DFT results

Ga₃AgP₂Se₂ in P-4m2; SOGGA11-X; computed smallest direct gap: 3.483 eV
Sn₆STe₅ in P-3m1, external pressure of 2 GPa; LC-ωPBE; computed smallest direct gap: 3.318 eV
AsP3 in R3; HSE06; computed smallest direct gap: 2.141 eV
As₂S₃ in Pmn2₁; r2SCAN0; computed smallest direct gap: 3.710 eV; vs lab value: As2S3 (phase not stated): smallest direct gap = 2.9 eV (single crystal, 10 K, strong direct-transition edge, optical absorption)
AgIn2PS2 in I-4m2; PBEsol (remark: doubtful: the gap is so narrow that the bands may be crossed or inverted); computed smallest direct gap: 0.083 eV
LiSb₃O₄Cl₂ in Amm2, +3% (100) biaxial strain; PBE0; computed smallest direct gap: 4.098 eV; energy relative to the unstrained cell: 10.91 meV/atom; mean in-plane stress, positive in tension: 3.219 GPa
zinc-blende GaAs in F-43m, -1% biaxial strain in the (110) plane; r2SCAN; computed smallest direct gap: 1.001 eV; vs lab value: unstrained GaAs (zincblende, F-43m): band gap = 1.4 eV
BiAlZn₂O₆ in R3; PBEsol; computed smallest direct gap: 0.994 eV